First-principles data

We ran r2SCAN + SOC on holes in InNbO4 in Pnc2 and found that its thermopower at 300 K for a doping level of 1e+18 cm⁻³ is 686 uV/K, its thermopower at 300 K for a doping level of 1e+19 cm⁻³ is 487 uV/K, its thermopower at 300 K for a doping level of 1e+20 cm⁻³ is 291 uV/K and its thermopower at 300 K for a doping level of 1e+21 cm⁻³ is 112 uV/K. We ran HSE06 + SOC on CB electrons in Na5H7Se4O18 in P-1 and found that its thermopower at 300 K for a doping level of 1e+18 cm⁻³ is -420 uV/K, its thermopower at 300 K for a doping level of 1e+19 cm⁻³ is -228 uV/K and its thermopower at 300 K for a doping level of 1e+20 cm⁻³ is -77 uV/K.